Simulation summary

α-cristobalite SiO2(101) with 4.9 single silanols per nm², band of the Si-O stretch of OH bonded to Hf and Si (one mode per cell) at the reacting site after the step O-H* + Hf(NEtMe)4 → O-Hf(NEtMe)3* + HNEtMe, 1.6 nm² cell; rev-vdW-DF2 (remark: such values missed their lab check in r2SCAN+rVV10; the product may have lower forms); harmonic wavenumber: 841 cm-1